First-principles data

r2SCAN predicts that a substitutional Mg impurity in diamond-cubic Ge (1 out of 54) has a lattice parameter a of 5.690 angstrom, a ⟨d⟩ from the doped site to its 4 NNs of 2.537 angstrom and a relative change in mean atomic volume of 0.826 %.
r2SCAN predicts that Hf substituting for Ta in half-Heusler SnCoTa (space group #216) (1 out of 8) has a lattice parameter a of 5.940 angstrom, a ⟨d⟩ from the doped site to its 4 NNs of 2.624 angstrom and a relative change in mean atomic volume of 0.928 %.
r2SCAN gives ordered GaAs0.5Sb0.5 (space group #8) a lattice parameter a of 7.234 angstrom, a lattice parameter b of 4.179 angstrom and a length of lattice vector c of 27.42 angstrom.
r2SCAN gives Nb substituting for Ta (14-fold site) in Al6MnTa6 (space group #166) (1 out of 24) (remark: not the ground state) a lattice parameter a of 5.121 angstrom, a length of lattice vector c of 27.35 angstrom, a mean dopant–nearest-neighbour distance of 2.453 angstrom and a relative change in mean atomic volume of 0.029 %.
HSE06 gives GeO2 (space group #46) a lattice parameter a of 10.84 angstrom, a lattice parameter b of 8.474 angstrom and a length of lattice vector c of 5.168 angstrom.
r2SCAN predicts that S substituting for P (site 1 of 2) in In3PAs2 (space group #6) (1 out of 4) has a lattice parameter a of 7.447 angstrom, a lattice parameter b of 4.299 angstrom, a length of lattice vector c of 10.48 angstrom, a ⟨d⟩ from the doped site to its 4 NNs of 2.664 angstrom and a relative change in mean atomic volume of 1.480 %.
r2SCAN predicts that Cu substituting for Mg in ordered Mg0.25Hg0.75S (space group #215) (1 out of 4) has a lattice parameter a of 5.824 angstrom, a ⟨d⟩ from the doped site to its 4 NNs of 2.287 angstrom and a relative change in mean atomic volume of -1.738 %.
r2SCAN gives Pt substituting for Mo (12-fold site) in Mo3B2 (space group #127) (1 out of 18) a lattice parameter a of 6.019 angstrom, a length of lattice vector c of 3.146 angstrom, a ⟨d⟩ from the doped site to its 12 NNs of 2.654 angstrom and a relative change in mean atomic volume of -0.070 %.
r2SCAN+D3(BJ) predicts that In2SeS (space group P2/m) (remark: doubtful: a label or description may not fit the structure that was computed) has a lattice parameter a of 4.586 angstrom, a lattice parameter b of 4.035 angstrom and a length of lattice vector c of 10.87 angstrom.
r2SCAN predicts that C substituting for N (site 3 of 6) in Al2In2N3Sb (space group #6) (1 out of 12) has a lattice parameter a of 6.390 angstrom, a lattice parameter b of 3.481 angstrom, a length of lattice vector c of 11.97 angstrom, a ⟨d⟩ from the doped site to its 2 NNs of 1.946 angstrom and a relative change in mean atomic volume of 0.037 %.
r2SCAN gives Mg substituting for Ag (site 3 of 4) in WAg2O4 (space group #58) (1 out of 16) a lattice parameter a of 6.219 angstrom, a lattice parameter b of 10.11 angstrom, a length of lattice vector c of 11.85 angstrom, a ⟨d⟩ from the doped site to its 2 NNs of 2.021 angstrom and a relative change in mean atomic volume of -1.618 %.
HSE06 predicts that O substituting for F (site 1 of 3) in VZnF5 (space group #15) (10% O-doped) has a lattice parameter a of 8.484 angstrom, a lattice parameter b of 6.168 angstrom, a length of lattice vector c of 7.406 angstrom, a ⟨d⟩ from the doped site to its 3 NNs of 2.012 angstrom and a relative change in mean atomic volume of -2.165 %.
r2SCAN predicts that Ni4Zr3Si4 (space group #71) has a lattice parameter a of 3.856 angstrom, a lattice parameter b of 6.367 angstrom and a length of lattice vector c of 12.68 angstrom.
r2SCAN predicts that Pd substituting for Pt in AlCuPtIr (space group #216) (1 out of 8) has a lattice parameter a of 5.984 angstrom, a ⟨d⟩ from the doped site to its 8 NNs of 2.583 angstrom and a relative change in mean atomic volume of -0.066 %.
r2SCAN gives P substituting for S (site 1 of 3) in a sheet of WTaS3Se (1 out of 18) a lattice parameter a of 3.305 angstrom, a lattice parameter b of 5.739 angstrom, a thickness excluding van der Waals radii of 3.262 angstrom, a ⟨d⟩ from the doped site to its 3 NNs of 2.417 angstrom and a relative change in area per atom of 0.278 %.
r2SCAN gives N substituting for O in layered CrLiO2 (1 out of 14) (remark: not the ground state) a lattice parameter a of 2.924 angstrom, a length of lattice vector c of 14.24 angstrom, a ⟨d⟩ from the doped site to its 6 NNs of 2.086 angstrom and a relative change in mean atomic volume of 0.023 %.